Computed values

We ran rev-vdW-DF2 on r²SCAN+rVV10 geometries on the reaction W-O + H2O → W-OH + H-O of one molecule with one W-O bond in WO$_{3}$ in non-crystalline form (site-averaged over 3 representative bonds) (remark: barely checked against measurements; a learned potential made the glass; its cells are open ones, with large voids; probably about 0.2 eV too low, to judge by coupled cluster on molecules; the search is unsure in glasses with a metal; at some sites the attacked bond doesn't fully break; at some sites a higher saddle may lie on the way) and found that its transition-state energy (relative to the free gas and the empty glass) is 0.46 eV. When the reaction Si-O + H2 → Si-H + H-O of one molecule with one Si-O bond in La$_{2}$Si$_{2}$O$_{7}$ in non-crystalline form (at a representative 1.61 Å Si–O bond, with the attacked Si coordinated by 4 O, and the leaving O by 1 Si and 2 La at 100° and 143° to that bond) is calculated with r²SCAN on r²SCAN+rVV10 geometries (remark: barely checked against measurements; a learned potential made the glass; probably about 0.2 eV too low, to judge by coupled cluster on molecules; the search is unsure in glasses with a metal; the attacked bond doesn't fully break), the transition-state energy (relative to the free gas and the empty glass) is 2.56 eV. We ran rev-vdW-DF2 on r²SCAN+rVV10 geometries on the reaction Si-O + HCl → Si-Cl + H-O of one molecule with one Si-O bond in low-density amorphous SiO$_{2}$ (one bond chosen as representative, 1.62 Å long, coordination 4 O at the attacked Si and 2 Si at the leaving O, angle at that O 129°) (remark: barely checked against measurements; the glass is a bond-switching model; probably about 0.2 eV too low, to judge by coupled cluster on molecules) and found that its transition-state energy (relative to the free gas and the empty glass) is 1.55 eV and its activation barrier (from the molecule's lowest state beside the bond) is 1.78 eV. We ran r²SCAN on r²SCAN+rVV10 geometries on the reaction Si-O + HF → Si-F + H-O of one molecule with one Si-O bond in Y$_{2}$Si$_{2}$O$_{7}$ in non-crystalline form (lowest among the bonds of this kind examined) (remark: barely checked against measurements; a learned potential made the glass; probably about 0.2 eV too low, to judge by coupled cluster on molecules; the search is unsure in glasses with a metal; the molecule may have easier ways to react; the attacked bond doesn't fully break) and found that its transition-state energy (relative to the free gas and the empty glass) is 0.15 eV. When the reaction Si-H + HBr → Si-Br + H2 of one molecule with one Si-H bond in hydrogenated amorphous silicon, with 10% H (modelled as H12Si108) (lowest found in a search over such bonds) is calculated with rev-vdW-DF2 on r²SCAN+rVV10 geometries (remark: barely checked against measurements; a learned potential made the glass; some cells of the glass have a lower form; probably about 0.2 eV too low, to judge by coupled cluster on molecules; the molecule may have easier ways to react; a higher saddle may lie on the way), the transition-state energy (relative to the free gas and the empty glass) is -0.07 eV. When the etch step (*Si)3SiF + NF3(g) → (*Si)2SiF2 + *Si(NF2) (NF3 breaking the Si-Si back bond) on F-terminated Si(111) with one F per top-layer Si atom (1.15 nm² surface cell) is calculated with rev-vdW-DF2//r²SCAN+rVV10 (remark: r2SCAN+rVV10 missed its lab check on barriers; a lower path may exist; a structure isn't fully relaxed; the path was followed in a higher electronic state; the saddle covers only part of the step), the transition-state energy (relative to the separated reactants) is 0.40 eV. When the reaction Si-O + H2 → Si-H + H-O of one molecule with one Si-O bond in MgSiO$_{3}$ in non-crystalline form (at a representative 1.73 Å Si–O bond, with the attacked Si coordinated by 4 O, and the leaving O by 2 Si and 1 Mg at 94° and 158° to that bond) is calculated with PBE0-D3(BJ) on r²SCAN+rVV10 geometries (remark: barely checked against measurements; a learned potential made the glass; other bonds change too; probably about 0.2 eV too low, to judge by coupled cluster on molecules; the search is unsure in glasses with a metal; a higher saddle may lie on the way), the transition-state energy (relative to the free gas and the empty glass) is 2.48 eV and the activation barrier (from the molecule's lowest state beside the bond) is 1.54 eV. We ran HSE06-D3(BJ)//r²SCAN+rVV10 with a ωB97M-V cluster correction on the etch step (*N)3SiF + HCl(g) → (*N)2SiClF + *NH (HCl breaking the Si-N back bond) on (10$\bar{1}$0) face of beta-Si$_{3}$N$_{4}$ carrying 4.5 NH$_{2}$ and 4.5 NH groups per square nanometer (1.32 nm² surface cell) (remark: r2SCAN+rVV10 missed its lab check on barriers; a higher saddle may lie on the way) and found that its transition-state energy (relative to the separated reactants) is 0.94 eV and its reverse barrier is 0.44 eV.